Computed values

r2SCAN run on TaSi2 (space group No. 180), C40 structure, in tension along [2-1-10], other stresses relaxed finished: lateral strain ε_lat parallel to [0001] at 15% axial extension = -2.3 %, lateral strain ε_lat parallel to [0001] at 17.5% axial extension = -2.9 %, lateral strain ε_lat parallel to [0001] at 20% axial extension = -3.6 %, lateral strain ε_lat parallel to [0001] at 22.5% axial extension = -4.4 %
r2SCAN run on AlN (space group No. 186), periodically ordered alloy containing 1 B_Al per 8 Al lattice sites, wurtzite structure, neutral Al7BN8 cell of symmetry P3m1, in shear on (10-10) along [-12-10], other stresses relaxed (remark: the structure may change to another form before the highest stress) finished: separation of the boron–nitrogen neighbours most extended by the load when sheared to 16.5% strain = 2.582 angstrom, separation of the boron–nitrogen neighbours most extended by the load when sheared to 20% strain = 2.650 angstrom, separation of the boron–nitrogen neighbours most extended by the load when sheared to 23.5% strain = 2.704 angstrom
PBEsol run on perovskite SrZrO3 containing 1 Sr vacancy and 2 interstitial H per 8 formula units, lowest arrangement found, stress-free, space group Pm, pseudocubic axes a ≤ b ≤ c (remark: the same calculation in PBEsol on the r2SCAN+rVV10 structure missed its lab check) finished: electronic dielectric constant along a = 4.58, optical dielectric constant along the b axis = 4.59, clamped-ion dielectric constant in the c direction = 4.38
optB86b-vdW on r2SCAN geometries run on NbC (space group No. 225), antimony incorporated on the carbon sublattice, rich limits set by the pure elements or spontaneous vacancies, ignoring other compounds (remark: not checked against measurements) finished: Sb impurity formation energy in the Nb-rich limit, referenced to bulk Sb = 6.83 eV, Sb impurity formation energy in the C-rich limit, referenced to bulk Sb = 6.95 eV
DD-PBE0 on HSE06 geometries run on GaN, lead incorporated on the gallium sublattice, charge 0, spin 1/2, about C3v symmetry, nucleus: Ga with 4 N at 1.95 to 1.96 Å, 2.92 Å from the atom with the most spin (remark: the isotropic part lacks core polarization) finished: isotropic hf interaction constant a of ⁶⁹Ga = -6.67 MHz, dipolar hyperfine coupling T(⁶⁹Ga) (A∥ = A_iso + 2T) = 0.48 MHz
RPBE at r2SCAN's lattice run on cubic BAs (space group F-43m), Si on As's site next to interstitial H, charge 0, Cs symmetry, local vibrational mode: the 2nd highest of 9 finished: ω_harm (64-site cell, 1 k-point) = 1149 cm^-1
r2SCAN run on a-GaZnO (Ga:Zn = 1:2), Zn atom (bonded to 4 O; 3.93 Å from the defect) at an O vacancy (charge +2; the missing O was bonded to 1 Ga and 3 Zn; nearest metals Ga at 1.8 Å, Zn at 2.2 Å, Zn at 2.3 Å, Zn at 2.3 Å and Zn at 3.1 Å) (remark: such values missed their lab check; a learned potential made the glass) finished: ⁶⁷Zn quadrupole coupling C_Q (eQV_zz/h) = 15.7 MHz, quadrupole asymmetry parameter η = 0.77
ωB97M-V/SMD//B3LYP-D4 run on the aqueous cleavage of the Sn-O bond of Sn(OH)3-OGa(OH)2(H2O) (a cluster model of an oxide of In, Ga, Zn or Sn, such as IGZO or ITO) by oxalic acid, 3 further explicit waters, etchant at 1 mol/L, a path on which the metal first binds the new group (remark: this method missed its lab check; includes the metal's uptake of water; the metal may hold too few waters; forms with a further bridge, which can be much lower, were left out) finished: relative Gibbs energy of the pre-reactive complex (25 °C, separated reactants as zero) = -80.9 kJ/mol, Gibbs free energy change at 25 °C from the separated reactants to transition state 1 (Sn-O bond-forming step) = -61.6 kJ/mol, ΔG(separated reactants → transition state 2) for forming the Sn–O bond at 25 °C = -72.6 kJ/mol, free energy of intermediate 2, with the bond unbroken and a new non-aqua ligand on the metal centre, relative to the isolated reactants at 25 °C = -135.9 kJ/mol, G(product complex) − G(separated reactants) at 25 °C = -107.5 kJ/mol
PBEsol ΔSCF on r2SCAN+rVV10 geometries run on monoclinic HfO2(001) hydroxylated to 7.6 bridged OH groups/nm², F atom (bonded to Mo, and to Hf of the surface) of intact adsorbed MoF6, coverage 0.95 per nm² (remark: not checked against measurements; at best metastable, as a reacted form is lower) finished: F 1s core-electron binding energy shift (ΔCEBE) relative to F bound to Mo in an isolated MoF6 molecule = -3.11 eV
binary-encounter-Bethe (BEB) theory on G0W0 levels//ωB97X-D3(BJ) run on gaseous SeO2Cl2, name: dichlorodioxoselenium (remark: this method missed its lab check) finished: σ_max (total electron-impact ionization) = 12.2 Å²
transition-state theory on HSE06//r2SCAN+rVV10 with r2SCAN+rVV10's prefactor run on Au_1 on clean GaAs(110) (remark: the same calculation in r2SCAN+rVV10 missed its lab check on barriers) finished: single-path hopping rate in the most favorable direction at 25 °C = 7.7e+08 s⁻¹, single-path hopping rate in the most favorable direction at 100 °C = 3.4e+09 s⁻¹, single-path hopping rate in the most favorable direction at 250 °C = 1.8e+10 s⁻¹, single-path hopping rate in the most favorable direction at 400 °C = 4.7e+10 s⁻¹
rev-vdW-DF2 on r2SCAN+rVV10 geometries run on La2O3 in non-crystalline form, reaction La-O + H2 → La-H + H-O of one molecule with one La-O bond, at one 2.41 Å bond picked as typical, with the attacked La bonded to 7 O, and the leaving O to 3 La at angles of 104° and 122° to the bond (remark: barely checked against measurements; a learned potential made the glass; other bonds change too; probably about 0.2 eV too low, to judge by coupled cluster on molecules; the search is unsure in glasses with a metal; the attacked bond doesn't fully break; the product is barely a minimum) finished: ΔE‡ relative to the molecule's lowest minimum beside the bond = 0.48 eV